* rhombohedral MoNaK2O3F3 in #146: r2SCAN+rVV10 shear modulus G 29 GPa, tensile modulus 74 GPa
* Cs7Ag3 in P-3m1: GGA-PBEsol shear modulus G 2 GPa, tensile modulus 6 GPa
* tetragonal Ga4GeS4 in #82: r2SCAN+rVV10 shear modulus G 32 GPa, tensile modulus 78 GPa
* trigonal Cd4Mg2Ge2Te3Se5 in #156: r²SCAN shear modulus G 17 GPa, tensile modulus 46 GPa
* cubic BiK3Te3 in #198: r2SCAN+rVV10 shear modulus G 8 GPa, tensile modulus 19 GPa
* orthorhombic V2O3 in #60: r²SCAN shear modulus G 84 GPa, tensile modulus 225 GPa [experiment: V2O3 (α-Al2O3 type (trigonal), R-3c): shear modulus = 80.18 GPa (single crystal, 273 K, Hill average, ultrasonic pulse)]
* cubic Nb2TiCaBa4O12 in #227: r²SCAN shear modulus G 86 GPa, tensile modulus 215 GPa
* orthorhombic Ir3VNbTaGe3 in #44: r²SCAN shear modulus G 81 GPa, tensile modulus 214 GPa
* tetragonal Ga2AgAsS2 in #119: r²SCAN shear modulus G 28 GPa, tensile modulus 73 GPa
* Ce2Dy6Lu4Pt3Al2Sn7O42 in P-3m1: r²SCAN shear modulus G 102 GPa, tensile modulus 262 GPa
* trigonal ScYTe2 in #164: r²SCAN shear modulus G 35 GPa, tensile modulus 89 GPa
* FeO in I-4m2: r2SCAN+U shear modulus G 29 GPa, tensile modulus 80 GPa [experiment: FeO (wüstite, Fm-3m): shear modulus = 47 GPa (298 K, polycrystalline average)]
* cubic Ga2Hf6O in #225: r²SCAN shear modulus G 57 GPa, tensile modulus 150 GPa
* tetragonal Al4GeSiTe2 in #82: r2SCAN+rVV10 shear modulus G 33 GPa, tensile modulus 83 GPa
* cubic Ni2Hf3Sc in #227: r²SCAN shear modulus G 41.6 GPa, tensile modulus 111 GPa
* orthorhombic Ba2SiS4 in #62: r2SCAN+rVV10 shear modulus G 19 GPa, tensile modulus 49 GPa
* monoclinic Pd2NiP4S2 in #14: r2SCAN+rVV10 shear modulus G 37 GPa, tensile modulus 96 GPa
* Y4ON3 in Pm-3m: r²SCAN shear modulus G 125 GPa, tensile modulus 302 GPa
* trigonal In4C6Te5 in #164: r2SCAN+rVV10 shear modulus G 22 GPa, tensile modulus 58 GPa
* monoclinic Ga2BaLiNaO2N2 in #10: DFT-LDA shear modulus G 61 GPa, tensile modulus 153 GPa
* monoclinic PrNaP2S6 in #14: r²SCAN shear modulus G 14 GPa, tensile modulus 36 GPa
* Ca2PbSiO4I2 in P-1: r2SCAN+rVV10 shear modulus G 18 GPa, tensile modulus 47 GPa
* Dy2V2O7 in Fd-3m: r2SCAN+U shear modulus G 100 GPa, tensile modulus 259 GPa
* monoclinic Pd3Ca6SrO12 in #5: r²SCAN shear modulus G 58 GPa, tensile modulus 148 GPa